MgHgS$_2$ (space group I$\bar{4}$2d, tetragonal) / PET-OMat-S (machine-learned potential) / C$_{44}$ 25.98 GPa / Voigt-Reuss-Hill Poisson ratio ν$_{VRH}$ 0.347 / v$_L$ (polycrystal) 3.981 km s⁻¹ / polycrystalline shear wave velocity 1.927 km s⁻¹ / Θ$_D$ (elastic) 220.8 K
Fr$_2$ZnCdAs$_2$ (space group P$\bar{6}$m2, hexagonal), superlattice period 1 + 1 / r²SCAN / C$_{44}$ 11.63 GPa / Voigt-Reuss-Hill Poisson ratio ν$_{VRH}$ 0.259 / v$_L$ (polycrystal) 2.881 km s⁻¹ / polycrystalline shear wave velocity 1.644 km s⁻¹ / Θ$_D$ (elastic) 167.4 K
Mg$_2$PtCu$_3$ (space group R$\bar{3}$m, rhombohedral) / EAM (force field) (remark: doubtful: it relaxed to a cell whose proportions differ from the given one's by over 8%) / C$_{44}$ 35.14 GPa / largest normal-mode wavenumber at the simulation cell's Brillouin-zone center 291.6 1/cm / Voigt-Reuss-Hill Poisson ratio ν$_{VRH}$ 0.344 / v$_L$ (polycrystal) 4.397 km s⁻¹ / polycrystalline shear wave velocity 2.146 km s⁻¹ / Θ$_D$ (elastic) 288.0 K
TaNbCrMoC$_2$ (space group P3m1, trigonal), superlattice period 1 + 1 / PET-OMat-S (machine-learned potential) / C$_{44}$ 74.09 GPa / largest normal-mode wavenumber at the simulation cell's Brillouin-zone center 632.9 1/cm / Voigt-Reuss-Hill Poisson ratio ν$_{VRH}$ 0.304 / v$_L$ (polycrystal) 6.132 km s⁻¹ / polycrystalline shear wave velocity 3.256 km s⁻¹ / Θ$_D$ (elastic) 464.6 K